* Ti5VC3 in P31m: r2SCAN formation enthalpy -0.70 eV per atom
* La$_2$CoSn in R3m, -1.6% biaxial strain in the (11-20) plane: r2SCAN ε$_⊥$ (normal to the (11$\bar{2}$0) plane) 1.450 %
* KIrF$_6$ in R$\bar{3}$m: r2SCAN maximum spin magnetic moment on a single atom 1.063 μB
* TaZr2Mn in Immm: r2SCAN+rVV10 formation enthalpy 0.18 eV per atom
* hexagonal GaN, +4.5% shear strain between [11-20] and [1-100]: PET-OMAD-S+D3(BJ) (machine-learned potential) ΔE vs. the undeformed cell 7.163 meV/atom, τ$_{shear}$ 4.544 GPa
* RuRh in Pmmn, on the lattice of RuPt: PBEsol resistivity ρ at 300 K 12.0 μΩ·cm
* ordered Ti$_{0.75}$Zr$_{0.25}$ in Cmmm: r2SCAN electronic DOS in a window of about ±0.2 eV centered on the Fermi energy 1.621 states/eV per atom, Fermi velocity averaged over the Fermi surface 3.292 10⁵ m/s, ħω_p (directional average) 5.324 eV, (ρλ)_avg over directions 6.488 10⁻¹⁶ Ω m²
* Ba3Br5Cl in Amm2: optB88-vdW mean atomic volume 34.1 A^3/atom
* HfZr2TiO8 in Pm, +2% biaxial strain in the (001) plane: HSE06 calculated band-gap energy 4.93 eV
* Ga$_2$AlP$_2$As in I$\bar{4}$m2, at 4 GPa: SCAN mean atomic volume 20.4 A^3/atom
* YNi2In in R-3m: HSE06 Debye characteristic temperature from elastic data 289.1 K
* FeCo$_4$Ge$_3$ in P4/mmm: HSEsol electronic DOS in a window of about ±0.2 eV centered on the Fermi energy 0.186 states/eV per atom, spin polarization ratio near the Fermi energy 42.48 %, maximum spin magnetic moment on a single atom 3.355 μB
* Pt2Si2SO5 in Cm: r2SCAN+rVV10 theoretical density 6.535 g/cc, avg. NN distance r$_{NN}$ 1.781 Å, cell length a 11.95 Å, unit-cell edge length b 3.076 Å, lattice parameter c 8.285 Å, conventional unit cell angle β 111.2 °
* Ti$_2$V$_3$Fe in R$\bar{3}$m: HSE06 electronic DOS in a window of about ±0.2 eV centered on the Fermi energy 0.452 states/eV per atom
* NbW2CN2 in Cm: SevenNet-0 (machine-learned potential) incompressibility 331 GPa
* TiTaCu$_2$ in P2/m: HISS electronic DOS in a window of about ±0.2 eV centered on the Fermi energy 0.596 states/eV per atom, Fermi velocity averaged over the Fermi surface 4.801 10⁵ m/s
* α′-Ag$_3$In in Pm$\bar{3}$m, -0.5% uniaxial strain along [111]: WC (remark: doubtful: the k-mesh, or the interpolation on it, may be too coarse) ΔE vs. the undeformed cell 0.038 meV/atom, uniaxial stress σ (positive in tension) -0.326 GPa
* ordered Mg$_{0.25}$Cd$_{0.75}$Te in I$\bar{4}$2m: r2SCAN (remark: without LO-TO splitting) maximum zone-center phonon frequency (no LO-TO splitting) 248 cm-1
* Cd3HgZn2Se6 in P1: MACE-MPA-0 (machine-learned potential) mean atomic volume 28.0 A^3/atom
* RuRh$_3$Sn$_8$ in P422: PBEsol formation enthalpy -0.40 eV per atom
* GeSe2 in I-42d, -1.5% biaxial strain in the (110) plane: PBEsol mean atomic volume 26.5 A^3/atom
* Ba$_2$GeO$_4$ in I4/mmm, +2% uniaxial strain along [001]: PBEsol ΔE vs. the undeformed cell 2.331 meV/atom, uniaxial stress σ (positive in tension) 2.446 GPa
* ordered In$_{0.5}$Ga$_{0.5}$S$_{0.5}$Te$_{0.5}$ in P$\bar{3}$m1: BEEF-vdW formation enthalpy -0.38 eV per atom
* YCu$_2$Al$_3$ in P6/mmm, +4.5% shear strain between [0001] and [11-20]: r2SCAN+SOC electronic DOS in a window of about ±0.2 eV centered on the Fermi energy 0.240 states/eV per atom, ΔE vs. the undeformed cell 9.031 meV/atom, τ$_{shear}$ 3.899 GPa